At the DFT-r2SCAN level, YMo₂Al₄ (I4/mmm) shows an electron–phonon coupling constant times mean square phonon energy (r2SCAN, including any spin–orbit correction) of 182 meV², a logarithmic average phonon frequency ω_log in r2SCAN, including any spin-orbit correction of 23.0 meV and a depairing current density J_d of the defect-free crystal of 0.00 MA/cm². At the DFT-r2SCAN level, Ti₃Ga₂Al₃ (Pmmm) shows an electron–phonon coupling constant times mean square phonon energy (r2SCAN, including any spin–orbit correction) of 179 meV² and an ω_log of 25.1 meV. According to Eliashberg theory (on r²SCAN's linear response, with PBEsol's spin-orbit correction), Ac₂Hg₂Sn₃ (C2/m) has an electron–phonon coupling constant times mean square phonon energy (r2SCAN, including any spin–orbit correction) of 34 meV² and a logarithmic average phonon frequency ω_log in r2SCAN, including any spin-orbit correction of 6.7 meV. According to DFT-r2SCAN, Sc₄As₃S (Cmmm) has an electron–phonon coupling constant times mean square phonon energy (r2SCAN, including any spin–orbit correction) of 134 meV² and a logarithmic average phonon frequency ω_log in r2SCAN, including any spin-orbit correction of 25.0 meV. According to DFT-r2SCAN, Ca2Zn3Al6 (P-62m) has an electron–phonon coupling constant times mean square phonon energy (r2SCAN, including any spin–orbit correction) of 195 meV² and a logarithmic average phonon frequency ω_log in r2SCAN, including any spin-orbit correction of 21.0 meV. At the DFT-r2SCAN level, NbZn₂Al (P4/mmm) shows an electron–phonon coupling constant times mean square phonon energy (r2SCAN, including any spin–orbit correction) of 99 meV² and an ω_log of 24.1 meV. According to DFT-r2SCAN, Ni₄CuAl₃ (P4/mmm) has an electron–phonon coupling constant times mean square phonon energy (r2SCAN, including any spin–orbit correction) of 129 meV², a logarithmic average phonon frequency ω_log in r2SCAN, including any spin-orbit correction of 17.6 meV and a depairing current density J_d of the defect-free crystal of 0.00 MA/cm². According to DFT-r2SCAN, Y4NiS3 (P2/c) has an electron–phonon coupling constant times mean square phonon energy (r2SCAN, including any spin–orbit correction) of 82 meV² and a logarithmic average phonon frequency ω_log in r2SCAN, including any spin-orbit correction of 14.0 meV. According to DFT-r2SCAN, V5Ga2C3 (R-3m) has an electron–phonon coupling constant times mean square phonon energy (r2SCAN, including any spin–orbit correction) of 669 meV² and an ω_log of 37.2 meV. According to DFT-r2SCAN, Zr₃InN (Cmcm) has an electron–phonon coupling constant times mean square phonon energy (r2SCAN, including any spin–orbit correction) of 225 meV² and an ω_log of 19.0 meV. According to Eliashberg theory (on r²SCAN's linear response, with PBEsol's spin-orbit correction), W₂CoB₂ (Immm) has an electron–phonon coupling constant times mean square phonon energy (r2SCAN, including any spin–orbit correction) of 544 meV² and an ω_log of 29.2 meV. At the Eliashberg theory (on r²SCAN's linear response, with PBEsol's spin-orbit correction) level, NaMg4Sn2 (P42/mnm) shows an electron–phonon coupling constant times mean square phonon energy (r2SCAN, including any spin–orbit correction) of 90 meV² and a logarithmic average phonon frequency ω_log in r2SCAN, including any spin-orbit correction of 8.9 meV. According to Eliashberg theory (on r²SCAN's linear response, with PBEsol's spin-orbit correction), Ta₃C (R3̄m) has an electron–phonon coupling constant times mean square phonon energy (r2SCAN, including any spin–orbit correction) of 210 meV² and a logarithmic average phonon frequency ω_log in r2SCAN, including any spin-orbit correction of 9.6 meV. According to DFT-r2SCAN, SrPdIn (Pnma) has an electron–phonon coupling constant times mean square phonon energy (r2SCAN, including any spin–orbit correction) of 38 meV² and a logarithmic average phonon frequency ω_log in r2SCAN, including any spin-orbit correction of 9.6 meV. According to Eliashberg theory (on r²SCAN's linear response, with PBEsol's spin-orbit correction), NbSb (Cmcm) has an electron–phonon coupling constant times mean square phonon energy (r2SCAN, including any spin–orbit correction) of 142 meV² and a logarithmic average phonon frequency ω_log in r2SCAN, including any spin-orbit correction of 15.5 meV. At the DFT-r2SCAN level, La3N2S (P-3m1) shows an electron–phonon coupling constant times mean square phonon energy (r2SCAN, including any spin–orbit correction) of 217 meV² and an ω_log of 21.0 meV. According to DFT-r2SCAN, Ti₃GeC₂ MAX phase has an electron–phonon coupling constant times mean square phonon energy (r2SCAN, including any spin–orbit correction) of 490 meV² and a logarithmic average phonon frequency ω_log in r2SCAN, including any spin-orbit correction of 29.9 meV. According to DFT-r2SCAN, Zr₂InC MAX phase (P6₃/mmc) has an electron–phonon coupling constant times mean square phonon energy (r2SCAN, including any spin–orbit correction) of 181 meV² and an ω_log of 21.6 meV. At the DFT-r2SCAN level, Pd₃B (Pnma) shows an electron–phonon coupling constant times mean square phonon energy (r2SCAN, including any spin–orbit correction) of 200 meV² and an ω_log of 17.4 meV. According to DFT-r2SCAN, Pd6Ag2S (Fm-3m) has an electron–phonon coupling constant times mean square phonon energy (r2SCAN, including any spin–orbit correction) of 65 meV² and a logarithmic average phonon frequency ω_log in r2SCAN, including any spin-orbit correction of 9.5 meV. According to Eliashberg theory (on r²SCAN's linear response, with PBEsol's spin-orbit correction), Zr2SnN (P63/mmc) has an electron–phonon coupling constant times mean square phonon energy (r2SCAN, including any spin–orbit correction) of 508 meV² and a logarithmic average phonon frequency ω_log in r2SCAN, including any spin-orbit correction of 22.6 meV. According to DFT-r2SCAN, AlTi4N3 (P63/mmc) has an electron–phonon coupling constant times mean square phonon energy (r2SCAN, including any spin–orbit correction) of 240 meV² and a logarithmic average phonon frequency ω_log in r2SCAN, including any spin-orbit correction of 36.3 meV. At the DFT-r2SCAN level, hexagonal Ti₅Si₃ shows an electron–phonon coupling constant times mean square phonon energy (r2SCAN, including any spin–orbit correction) of 199 meV² and a logarithmic average phonon frequency ω_log in r2SCAN, including any spin-orbit correction of 24.0 meV. At the DFT-r2SCAN level, Dy2NiAs2 (P63/mmc) shows an electron–phonon coupling constant times mean square phonon energy (r2SCAN, including any spin–orbit correction) of 56 meV², a logarithmic average phonon frequency ω_log in r2SCAN, including any spin-orbit correction of 11.7 meV and a thermodynamic critical field H_c at 0 K of 0 mT.